Sn5SiGe6 in P1, neutral Sn vacancy (next to 1 Ge and 3 Sn), 24-atom cell | HSE12s | electronic DOS in a window of about ±0.4 eV centered on the Fermi energy: 0.216 states/eV per atom
TaTiMo2Al12 in I4/mmm, #139 | rev-vdW-DF2 | electronic DOS in a window of about ±0.4 eV centered on the Fermi energy: 0.383 states/eV per atom
Zr2TiMo3N6 in P312, #149 | hybrid DFT (HSE06) (remark: doubtful: the cell's symmetry or starting geometry may have kept it from a lower structure) | electronic DOS in a window of about ±0.4 eV centered on the Fermi energy: 0.259 states/eV per atom
Ba2MgAg7 in P-4m2, #115 | SOGGA | electronic DOS in a window of about ±0.4 eV centered on the Fermi energy: 0.413 states/eV per atom
Zr5P2Se4 in C2/m, #12, neutral missing Zr atom (site 2 of 3), supercell of 33 atoms | rVV10 | electronic DOS in a window of about ±0.4 eV centered on the Fermi energy: 0.416 states/eV per atom
CrPt6In in P4/mmm, #123 | hybrid DFT (HSE06) | electronic DOS in a window of about ±0.4 eV centered on the Fermi energy: 0.530 states/eV per atom | spin polarization near EF: 36.00 % | highest spin moment of any atom: 3.133 Bohr magnetons
BaCaCoN2 in C2/m, #12 | DFT (PBEsol) | electronic DOS in a window of about ±0.4 eV centered on the Fermi energy: 0.566 states/eV per atom | spin polarization near EF: -40.34 % | Voigt–Reuss–Hill shear modulus: 24.72 GPa | VRH Young's modulus: 65.20 GPa | highest spin moment of any atom: 0.751 Bohr magnetons | polycrystalline Poisson's ratio ν (Hill average): 0.319
Ta4NbMo2C7 in Cm, #8 | HISS | electronic DOS in a window of about ±0.4 eV centered on the Fermi energy: 0.281 states/eV per atom
HfNb2AlC2 in P6_3/mmc, #194 | DFT (r2SCAN) | electronic DOS in a window of about ±0.4 eV centered on the Fermi energy: 0.289 states/eV per atom
Fe7CoB4 in Amm2, #38, neutral Co on the Fe site (site 5 of 5), supercell of 36 atoms | r²SCAN+rVV10 | electronic DOS in a window of about ±0.4 eV centered on the Fermi energy: 0.498 states/eV per atom | spin polarization near EF: -47.85 % | net spin magnetic moment per cell: 51.69 Bohr magnetons | highest spin moment of any atom: 2.641 Bohr magnetons
Zr6MnSn2 in P-62m, #189 | WC | electronic DOS in a window of about ±0.4 eV centered on the Fermi energy: 1.060 states/eV per atom
Pd6Au2Ag in C2/m, #12 | HSEsol | electronic DOS in a window of about ±0.4 eV centered on the Fermi energy: 0.727 states/eV per atom
Ba2Nb13AgO18 in Fmm2 | vdW-DF | electronic DOS in a window of about ±0.4 eV centered on the Fermi energy: 0.330 states/eV per atom
Hf2Zr2S3O3 in Cm, #8 | MS-PBEl | electronic DOS in a window of about ±0.4 eV centered on the Fermi energy: 0.365 states/eV per atom
Ti5Al2C3 in R-3m, #166, Al-site Si, 1 of 8 replaced | DFT (r2SCAN) | electronic DOS in a window of about ±0.4 eV centered on the Fermi energy: 0.317 states/eV per atom
MnSnIn4S8 in R3m, #160, neutral missing S atom (next to 4 In), supercell of 28 atoms | DFT-LDA (remark: not the ground state) | electronic DOS in a window of about ±0.4 eV centered on the Fermi energy: 0.268 states/eV per atom | spin polarization near EF: -58.05 % | net spin magnetic moment per cell: 2.336 Bohr magnetons | highest spin moment of any atom: 1.553 Bohr magnetons